DFT results

We ran r2SCAN+rVV10//rev-vdW-DF2 on the reaction Al(Me-amd)(CH3)2* → Al(Me-amd)(CH3)* + CH3* on Rh(111) (Me-amd: N,N'-dimethylacetamidinate) (remark: this method puts whole depositions too far uphill; the slab's lower magnetic state isn't used) and found that its reaction energy with each species adsorbed separately is -0.49 eV.

We ran r2SCAN on an In atom (with a share of the trapped electrons; neighbours O at 2.15, 2.25, 2.29 and 2.31 Å; nearest metal Zn at 2.88 Å; 2.98 Å from the defect) at interstitial H (charge -1; as a hydroxyl; nearest metals Zn at 2.3 Å, Ga at 2.3 Å, Ga at 2.5 Å, Ga at 2.6 Å and Zn at 2.9 Å) in amorphous InGaZnO4 (remark: such values missed their lab check, which had only other elements; a learned potential made the glass; it may ionize in a larger cell; metals trap two of the electrons, and in HSE06 such forms are almost never as stable as charge +1) and found that its ¹¹⁵In C_Q is -265 MHz and its EFG asymmetry parameter η is 0.48.